Calculated properties

According to HSE06, Os on Hf's site in monoclinic HfO2 (space group P21/c) (net spin 0 μB at charge -2 and 1 μB at charge -3) (remark: a lower electronic state was found; one charge is never the lowest (negative U); such energies were too low in their lab check) has an E_opt (vertical), electron photoionization to the conduction band from charge -3 of 2.84 eV.
At the HISS level, Cu on Ga's site in β-Ga2O3 (space group C2/m) (on the Ga site with 6 O neighbours at a mean 2.00 Å, net spin 3 μB at charge +1 and 2 μB at charge 0) (remark: the host also self-traps holes; such values missed their lab check) shows a vertical photoionization energy for hole emission from charge state +1 of 2.10 eV.